formula & space group & system & theory & remark & result \\
\hline
orthorhombic Si$_{2}$CN$_{4}$ & Aea2, orthorhombic & ε = +1% along [010], all other strain components zero & GGA-PBEsol & - & strain-induced change in total energy 1.877 meV/atom; uniaxial stress (+ tensile, − compressive) 4.490 GPa \\
Sc4Pt2CoNi & R-3m & at 8 GPa & r2SCAN meta-GGA & - & lattice parameter a 4.469 Å; unit cell dimension c 21.90 Å; mass density 9.043 g/cc; mean distance to the closest neighbouring atom 2.725 Å; mean bond length between the Co site and its 8 nearest neighbours 2.731 Å \\
monoclinic C$_{6}$H$_{18}$SSi$_{2}$ & C2/c, monoclinic & external pressure of 4 GPa & HSE06+D3 & - & average electron effective mass 0.87 m_e \\
hexagonal Y$_{3}$FeGa$_{5}$ & P$\bar{6}$2m, hexagonal & - & DFT-LDA & doubtful & cell volume per atom 18.1 Å^3/atom \\
orthorhombic Sn$_{2}$Pb$_{2}$GeSTe$_{4}$ & Imm2, orthorhombic & (001)-plane biaxial strain: +1% & HSE06@PBE & - & calculated minimum vertical band gap 0.976 eV \\
monoclinic FeCoNi$_{2}$B$_{4}$ & Pm, monoclinic & +1.5% uniaxial strain parallel to [100] & MACE-MPA-0 (machine-learned potential) & - & cell volume per atom 7.9 Å^3/atom \\
Nb5B6 & Cmmm & - & DFT-LDA & - & calculated VBM–CBM gap 0.00 eV \\
cubic Mn$_{2}$CoAl & F$\bar{4}$3m, cubic & (110)-plane biaxial strain: +0.75% & MACE-MPA-0 (machine-learned potential) & - & strain-induced change in total energy 1.150 meV/atom; mean in-plane stress σ$_{∥}$ (positive = tensile) 2.088 GPa \\